First-principles data

formula & space group & case & method & site-averaged Ca 2p3/2 BE (initial-state approximation) [eV] & range of initial-state Ca 2p3/2 binding energies across sites [eV] \\
\hline
CaGe & I41/amd & element: Ca & r²SCAN, initial state alone & 345.20 & 0.00 \\